Computed values

When Co65Ta35 (amorphous) (melt-quenched, begun with parallel moments) is calculated with PBEsol (remark: from only two cells; a learned potential made the glass), the shortest distance from Ta to the nearest Ta is 2.78 Å, the shortest distance from Ta to the nearest Co is 2.27 Å and the shortest distance from Co to the nearest Co is 2.18 Å.